Calculated properties

Within r2SCAN+U, NaNpW2O8 in I-4 is found to have a Np 6d orbital occupancy per atom of 1.1, a barycentre of the filled part of the Np 6d band referenced to the valence band edge E_v of -5.82 eV, a Np 5f orbital occupancy per atom of 4.1, a barycentre of the filled part of the Np 5f band referenced to the valence band edge E_v of -0.22 eV, a W 5d orbital occupancy per atom of 3.1 and a barycentre of the filled part of the W 5d band referenced to the valence band edge E_v of -6.40 eV.

Within r²SCAN, Ba3Sr2In4 in P-3m1 is found to have a Ba 5p orbital occupancy per atom of 5.9, an E_F-referenced center of mass of the occupied Ba 5p partial DOS of -14.02 eV, an In 5s orbital occupancy per atom of 1.6, an E_F-referenced center of mass of the occupied In 5s partial DOS of -4.97 eV, an In 5p orbital occupancy per atom of 2.8 and an E_F-referenced center of mass of the occupied In 5p partial DOS of -0.99 eV.

SrAu9Zn2 in I41/amd was studied in r²SCAN, where its Au 5d orbital occupancy per atom equals 9.8, its E_F-referenced center of mass of the occupied Au 5d partial DOS equals -4.60 eV, its Zn 3d orbital occupancy per atom equals 10 and its E_F-referenced center of mass of the occupied Zn 3d partial DOS equals -7.80 eV.

BaYAu in P4/nmm, No. 129 was studied in r²SCAN, where its Ba 5p orbital occupancy per atom equals 6.0, its E_F-referenced center of mass of the occupied Ba 5p partial DOS equals -14.25 eV, its Y 4d orbital occupancy per atom equals 2.3, its E_F-referenced center of mass of the occupied Y 4d partial DOS equals -1.68 eV, its Au 5d orbital occupancy per atom equals 9.6 and its E_F-referenced center of mass of the occupied Au 5d partial DOS equals -4.96 eV.

C40H24N2Ni2O10 in P-1, No. 2 was studied in r2SCAN+rVV10, where its C 2p orbital occupancy per atom equals 2.6, its barycentre of the filled part of the C 2p band referenced to the valence band edge E_v equals -5.14 eV, its O 2p orbital occupancy per atom equals 4.7 and its barycentre of the filled part of the O 2p band referenced to the valence band edge E_v equals -3.91 eV.

Pd2Zn3 in R-3m was studied in r²SCAN, where its Pd 4d orbital occupancy per atom equals 9.6, its E_F-referenced center of mass of the occupied Pd 4d partial DOS equals -3.23 eV, its Zn 3d orbital occupancy per atom equals 10 and its E_F-referenced center of mass of the occupied Zn 3d partial DOS equals -7.51 eV.

Within r²SCAN, Ca2Au4Al3Ge in P-4m2, No. 115 is found to have a Ge 4p orbital occupancy per atom of 3.2 and an E_F-referenced center of mass of the occupied Ge 4p partial DOS of -3.59 eV.

LaCoRuGa2 in I-4m2, No. 119 was studied in r²SCAN, where its Ru 4d orbital occupancy per atom equals 7.5, its E_F-referenced center of mass of the occupied Ru 4d partial DOS equals -1.97 eV, its Ga 4s orbital occupancy per atom equals 1.1, its E_F-referenced center of mass of the occupied Ga 4s partial DOS equals -6.77 eV, its Ga 4p orbital occupancy per atom equals 2.2 and its E_F-referenced center of mass of the occupied Ga 4p partial DOS equals -2.62 eV.